Crystal & Space group & System & Theory & Remark & Result & expt. \\
\hline
arsenopyrite (FeAsS) & - & Se replacing As, 1 in 12 & SevenNet-0 (machine-learned potential) & - & substitution energy 0.23 eV & - \\
ordered Ge0.5Si0.5O2(0 0 1) & #4 & 21.1 Å film & RPBE & - & electron affinity 5.15 eV & - \\
β-Si3N4 & P63/m & neutral N vacancy (site 1 of 2), 28-atom cell & LAK & - & net spin moment of the cell 1 μB; largest spin moment on one atom 0.118 μB & - \\
Al5 In1 N6 & #146 & neutral Al vacancy (site 2 of 3), 24-atom cell, from the pure elements & PET-OMat-S (machine-learned potential) & - & formation energy 9.27 eV & - \\
O2 Ti1 & #180 & Yb replacing Ti, 1 in 9 & DFT-PBEsol & - & lattice constant a 5.775 Å; lattice constant c 6.340 Å; mean distance from the doped site to its 4 nearest neighbours 2.057 Å; change in volume per atom 4.223 % & - \\
Au2 Cs1 Rb1 Se2 & - & (010)-oriented film, about 11 Å thick (on the ordered crystal's own axes) & DFT-PBE & - & calculated band gap 1.53 eV & - \\
anatase-type ZrO2(0 0 1) & #141 & 5.4 Å film & DFT-PBE & - & mean distance to the nearest neighbour 2.084 Å; distance between the film's outermost nuclei 3.732 Å; shortest distance between two atoms 2.079 Å & - \\
HfZr2S6 & P-3m1 & neutral S interstitial, 36-atom cell & DFT-PBEsol & - & largest shift of a host atom 1.470 Å & - \\
Co1 Cu4(1 0 0) & #12 & 3.6 Å film & DFT-PBEsol & - & mean distance to the nearest neighbour 2.444 Å; distance between the film's outermost nuclei 2.638 Å; shortest distance between two atoms 2.440 Å & - \\
Nb2 Ta2 W1 & #42 & - & DFT-r2SCAN & - & density of states within about 0.4 eV of the Fermi level 1.045 states/eV per atom & - \\
Al1 In1 Se3 & #155 & - & PET-MAD-S 1.6 (machine-learned potential) & - & shear modulus (Hill average) 27.50 GPa; Young's modulus (Hill average) 73.36 GPa; elastic constant C11 118.8 GPa; elastic constant C12 61.82 GPa; elastic constant C13 46.38 GPa; elastic constant C33 116.8 GPa & - \\
Mo & Im-3m & Pb substituting for Mo, 1 in 32 & DFT-PBEsol & - & density of states within about 0.4 eV of the Fermi level 0.618 states/eV per atom & - \\
Ge1 Si1 Zr1(1 1 0) & #22 & 4.4 Å film & PET-OMat-S (machine-learned potential) & - & surface energy 1.32 J/m² & - \\
Fe1 O4 Ta1 & #63 & - & SCAN & - & largest spin moment on one atom 4.166 μB & Fe1 O4 Ta1 (P42/mnm): ordered moment 2.96 μB (for Fe, 77 K) \\
Li2 Si3 Zn1 & #156 & - & DFT-PBE & - & volume 15.7 Å³ per atom & - \\
TiNbRu4Al2 & R-3m & Zn substituting for Al, 12.5% Zn & DFT (LDA) & - & lattice constant a 4.270 Å; lattice constant c 20.90 Å; mean distance from the doped site to its 8 nearest neighbours 2.632 Å; change in volume per atom -0.092 % & - \\
rocksalt TiN(1 1 0) & - & 9.0 Å film & DFT-PBE & - & mean distance to the nearest neighbour 2.051 Å; distance between the film's outermost nuclei 7.454 Å; shortest distance between two atoms 1.995 Å & - \\
Cu1 Zn1(11-20) & #166 & 6.5 Å film & DFT-PBEsol & - & surface energy 2.01 J/m² & - \\
Al2 As1 Ga2 P3(0 1 0) & #8 & 7.9 Å film & HSE06@PBE & - & electron affinity 3.91 eV & - \\
FeNiB2 & Amm2 & (010) surface, 5.7 Å film & DFT-PBEsol & - & surface energy 3.29 J/m² & - \\
Nb1 S4 Sn1 & #164 & In replacing Sn, 1 in 4 & DFT (LDA) & doubtful: it includes the strain energy of another functional's geometry & substitution energy 0.27 eV & - \\
Mg2 O3 Zn1 & #164 & neutral Mg vacancy (site 1 of 3), 48-atom cell, from the pure elements & r2SCAN+D3(BJ) & doubtful: it includes the strain energy of another functional's geometry & formation energy 9.22 eV & - \\
Co2 Ni2 Pd1 & #107 & - & MACE-MPA-0 (machine-learned potential) & - & shear modulus (Hill average) 99.20 GPa; Young's modulus (Hill average) 255.4 GPa; elastic constant C11 349.6 GPa; elastic constant C12 94.83 GPa; elastic constant C13 156.1 GPa; elastic constant C33 287.6 GPa & - \\
ordered Ta0.75Nb0.25N & #35 & neutral antisite Nb on the Ta sublattice (site 1 of 2), 32-atom cell & DFT-PBE & - & mean outward shift of the defect site's first shell of neighbours 0.011 Å; largest shift of a host atom 0.013 Å & - \\
WZ GaAs(10-10) & - & 13.7 Å film & SCAN & - & calculated band gap 1.10 eV & bulk GaAs (phase not stated): band gap 1.42 eV (crystalline material) \\
Li3InCo2O6 & C2/m & - & DFT-r2SCAN & - & mean electron effective mass 1.92 electron masses & - \\
c-BN(1 1 0) & - & 15.3 Å film & DFT-r2SCAN & - & electron affinity 3.79 eV & BN (cubic, F-43m): electron affinity -0.3 eV \\
Al2 C1 S1(11-20) & #160 & 8.5 Å film & DFT-PBE & - & density of states within about 0.2 eV of the Fermi level 0.248 states/eV per atom & - \\
PbCdSSe & P3m1 & - & DFT-PBE & - & hole mass (harmonic mean over directions) 0.522 m_e & - \\
VSe2 & P-3m1 & sheet, 1 layer & DFT (LDA) & not the ground state & density of states within about 0.2 eV of the Fermi level 0.838 states/eV per atom; spin polarisation near the Fermi level -4.21 %; largest spin moment on one atom 0.115 μB & - \\
InSb3Se2Te4 & Cm & (010) surface, 8.4 Å film & DFT-PBE & - & surface energy 0.14 J/m² & - \\
Re1 Ru1(11-20) & #166 & 6.8 Å film & DFT-PBEsol & - & calculated band gap 0.00 eV & - \\